Within r2SCANh, CaTi<sub>2</sub>O<sub>5</sub> [Pbam, #55] is found to have a calculated minimum direct band gap of 4.07 eV, a ρ of 3.82 g/cm3 and a signed distance to the hull of all other phases (positive above) of -6 meV atom⁻¹. Tl<sub>2</sub>In<sub>10</sub>Sn<sub>3</sub>Te<sub>19</sub> [C2, #5] was studied in HSE, where its calculated minimum direct band gap equals 1.47 eV. Within HSE, ordered PbTe<sub>0.2</sub>S<sub>0.8</sub> [I4/m, #87] is found to have a calculated minimum direct band gap of 0.81 eV. Within HSEsol, La<sub>2</sub>BeO<sub>4</sub> [Pnma, #62] is found to have a calculated minimum direct band gap of 5.14 eV, a ρ of 5.61 g/cm3 and a signed distance to the hull of all other phases (positive above) of 26 meV atom⁻¹. KNaSb2O6 [R-3] was studied in HSE, where its calculated minimum direct band gap equals 4.80 eV. LiHf<sub>2</sub>N<sub>3</sub> [Immm, #71] was studied in r²SCAN, where its calculated minimum direct band gap equals 1.23 eV. CrIrTeO<sub>6</sub> [P4<sub>2</sub>nm, #102] was studied in HSE, where its calculated minimum direct band gap equals 1.81 eV, its ρ equals 8.09 g/cm3 and its signed distance to the hull of all other phases (positive above) equals 37 meV atom⁻¹. Within r2SCAN+U, FeAu2RhO4 [P2/m] is found to have a calculated minimum direct band gap of 0.74 eV.